Simulation summary

The band of the O-H stretch of weakly hydrogen-bonded OH bonded to Si (the lower in wavenumber of 2 such; one mode per cell) at the reacting site before the step Hf-O-H* + ZrCl4 → Hf-O-ZrCl3* + HCl (earlier: HfCl4 binds at O-H and loses Cl as HCl, then H2O replaces the grafted group's Cl with OH, releasing HCl (three times)) on hydroxylated (101) face of α-cristobalite SiO2 with 4.9 OH nm⁻² present as single silanols (A_cell = 1.6 nm²) was studied in rev-vdW-DF2 (remark: such values missed their lab check in r2SCAN+rVV10), where its vibrational frequency in the harmonic approximation equals 3530 cm^-1.
A defect pair of a N-for-O substitution and a Sr-for-Hf substitution in baddeleyite-type hafnium oxide (charge -1, at a 3-fold site of O, C1 symmetry, local vibrational mode: the only one) was studied in DFT (r2SCAN) (remark: its lab check passed, but had no case like this; may lie within the host's longitudinal optical band), where its vibrational frequency in the harmonic approximation equals 853 cm^-1 and its harmonic frequency ω with nitrogen-15 substituted for the defect's nitrogen-14 atom equals 835 cm^-1.
Within DFT-PBEsol, the band of the rock of CH3 bonded to Si (the 3rd highest in wavenumber of 3 such; one mode per cell) at the reacting site after the step Si-H* + SiMe3(NMe2) → Si-SiMe3* + HNMe2 on 4H-SiC(0001) with each surface Si atom singly terminated by hydrogen (A_cell = 1.0 nm²) (remark: the product may have lower forms) is found to have a vibrational frequency in the harmonic approximation of 654 cm^-1.
Within r²SCAN+rVV10, the band of the Ge-H stretch of GeH2 bonded to two Si (the higher in wavenumber of 2 such; one mode per cell) at the reacting site before the step Cl* + H* → HCl(g) (with both atoms from the first of two neighbouring top atoms that aren't dimerised (SiH-Cl and GeH-H); each site atom also has an outer H) on H/Si(001)-(2×1) (fully covered apart from the reacting sites) (A_cell = 2.4 nm²) is found to have a vibrational frequency in the harmonic approximation of 2153 cm^-1, an anharmonic vibrational frequency in the Morse approximation of 2076 cm^-1 and a harmonic frequency with H replaced by D of 1533 cm^-1.